Calculated properties

Calculations on the reaction C6H11O* + H2O → C6H12O + OH* at a full inhibitor layer of 3-hexyne (bound by hexyne + H* → C6H11*; 2.5 per nm²) on amorphous HfO2 surface with an OH density of 6.7 nm⁻² (1.19 nm² cell) with r²SCAN+rVV10 (remark: one patch of a glass that a learned potential made) yield a d_TS(H–O) of the bond formed in the reaction of 1.13 Å, a d_TS(O–Hf) of the bond formed in the reaction of 2.27 Å, a d_TS(O–H) of the bond cleaved in the reaction of 1.30 Å, a d_TS(O–Hf) of the bond cleaved in the reaction of 2.20 Å, a lower bound on the imaginary frequency of the transition state of 457 cm^-1 and a ZPE correction to E_TS (reference: separated reactants) of 0.01 eV.
Calculations on the surface reaction acac(ads) + O(ads) → CH3C(O)CC(CH3)O(ads) + OH(ads) on Mo(110) (acac: acetylacetonate) with RPBE//rev-vdW-DF2 yield an activation energy relative to the separately adsorbed reactants of 1.65 eV.
Calculations on an O atom (bonded to 2 In and 1 Zn at 1.94 to 2.16 Å) in low-density amorphous InGaZnO4 (5.24 g/cm³) (defect-free, quenched sample 4) with HSE06 on r²SCAN geometries (remark: such values missed their lab check; a learned potential made the glass) yield a C_Q(¹⁷O) of 3.72 MHz.
With LDA on r²SCAN+rVV10 geometries, we obtain for an unsupported (001) nanosheet comprising 4 cationic layers of orthorhombic Pca21-ZrO2 (polar axis c, with 2 × (O replaced by 2 F) on each face per 27 Å² cell, faces named by its polarization as cut) (remark: not checked against measurements) an E(parent bulk) − E(monoclinic P21/c bulk) of 40.1 meV per cation.
Calculations on one H2O molecule incorporated in a-Ga2O3 (intact or as two OH groups) (at a site beside a void where it rests at charge 0 as two hydroxyls, with O bonded to Ga at 1.90 Å, Ga at 1.92 Å, and O bonded to Ga at 1.87 Å, Ga at 2.25 Å) with HSE06 (remark: a learned potential made the glass; not checked against measurements, and a related check on crystals missed; one site in one model) yield a ΔE(molecule → 2 OH) of -0.27 eV.
Calculations on gaseous IrBr3⁻ (doublet, anion of: iridium tribromide) with ωB97X-D3(BJ) (remark: a ground state's spin is unsure) yield a zero-point vibrational energy (ZPVE) of 0.059 eV.
Calculations on an N atom (bonded to 3 Ru of the surface) of adsorbed atomic N on Ru(0001), with a full layer of H in fcc hollows (coverage 0.99 per nm²) with RPBE ΔSCF on r²SCAN+rVV10 geometries (remark: at best metastable, as a reacted form is lower; a bond of the surface opens) yield a N 1s core-level binding energy relative to E_F (calibrated against one experimental peak) of 396.60 eV.
With r²SCAN+rVV10, we obtain for the etch reaction AlF3(s) + HNMe2(g) → AlF2(NMe2)(g) + HF(g) of AlF3 in its bulk form (R-3c) an overall ΔE per removed atom of 4.32 eV.
Calculations on an O atom (bonded to 2 In and 2 Zn; 2.82 Å from the defect) at an O vacancy holding one H (charge +1; as H on metal; the missing O was bonded to 1 In and 3 Zn; nearest metals Zn at 1.9 Å, Zn at 1.9 Å, Zn at 2.5 Å, In at 2.7 Å and In at 3.3 Å) in amorphous In-Zn oxide (In:Zn = 1:3) with r2SCAN (remark: such values missed their lab check; a learned potential made the glass; the structure isn't a minimum in HSE06) yield a C_Q(¹⁷O) of 3.29 MHz and an EFG asymmetry parameter η of 0.71.
Calculations on the reaction H* + H* → H2(g) (recombinative desorption; both atoms leave one Ge atom) with both atoms from the first of two neighbouring top atoms that aren't dimerised (GeH-H and GeH-H) on H-covered Si(001)-2×1 (2.36 nm² cell) with transition-state theory on HSE06-D3(BJ)//r²SCAN+rVV10 (remark: r2SCAN+rVV10 missed its lab check on barriers) yield a log10 k (k in s⁻¹) at 400 °C of 1.2, a log10 k (k in s⁻¹) at 600 °C of 4.1, a log10 k (k in s⁻¹) at 800 °C of 5.9 and a log10 k (k in s⁻¹) at 1000 °C of 7.2.
With HSE06 on r²SCAN geometries, we obtain for an O atom (bonded to 4 In; 3.67 Å from the defect) at an O vacancy holding two H (charge 0; as two H on metals; the missing O was bonded to 4 In; nearest metals In at 2.1 Å, In at 2.2 Å, In at 2.3 Å, In at 2.3 Å and In at 3.4 Å) in non-crystalline In–Ga–Zn oxide with [In]:[Ga]:[Zn] = 10:1:1 (remark: such values missed their lab check; a learned potential made the glass) a C_Q(¹⁷O) of 2.68 MHz.
With ωB97X-D3(BJ), we obtain for gaseous HfCp2H2 (name: bis(cyclopentadienyl)dihydridohafnium) a zero-point vibrational energy (ZPVE) of 4.993 eV.
With PBEsol, we obtain for the band of the bend of OH bonded to Si (mixed with the motion of the slab's own bonds; the 2nd highest in wavenumber of 3 such; one mode per cell) at the reacting site before the step Hf-O-H* + HfCl4 → Hf-O-HfCl3* + HCl (earlier: HfCl4 binds at O-H and loses Cl as HCl, then H2O replaces the grafted group's Cl with OH, releasing HCl (three times)) on (101)-oriented alpha-cristobalite SiO2 with 4.9 Q3 Si-OH surface sites per nm² (1.6 nm² cell) (remark: not checked against measurements; rough, from few k-points) an integrated IR absorption intensity per cell, summed over both in-plane polarisations of 76 km/mol.
Calculations on the O-P pair (OC–PSi) in 3C-carborundum (F-43m) (in its lowest form at each charge) with HSE06 (remark: the pair may not be bound; not checked against measurements) yield a CTL (+3/+2) referenced to the valence band edge, cell volume changed hydrostatically by -1.5% of 0.328 eV, a CTL (+3/+2) referenced to the valence band edge, cell volume changed hydrostatically by +1.5% of 0.281 eV, a charge transition level ε(+3/+2) relative to the VBM at -2% biaxial strain in the (001) plane, most favorable defect orientation of 0.257 eV, a charge transition level ε(+3/+2) relative to the VBM at +2% biaxial strain in the (001) plane, most favorable defect orientation of 0.116 eV, a defect level E(+3/+2) − E_v in the most stable orientation, uniaxially stressed along [110] to -1% strain of 0.220 eV and a defect level E(+3/+2) − E_v in the most stable orientation, uniaxially stressed along [110] to +1% strain of 0.230 eV.
With CCSD(T)//ωB97X-D3(BJ), we obtain for the gas-phase dissociative ionization e⁻ + Ga(NHMe) → Ga⁺ + NHMe + 2 e⁻ (remark: not checked against measurements) a thermochemical threshold E_th(0 K) of 9.36 eV.
With r²SCAN+rVV10, we obtain for monoclinic ZrO2 (P21/c) alloyed with Ce at 6.25% of the metal sites (clamped to the polar phase's (111) plane at +2% biaxial strain, in its own lowest orientation, one quasi-random Zr30Ce2O64 cell) (remark: not checked against measurements) a shortest edge length of the pseudo-cubic unit cell of 5.004 Å, a middle pseudocubic lattice parameter of 5.152 Å and a longest pseudocubic lattice parameter of 5.363 Å.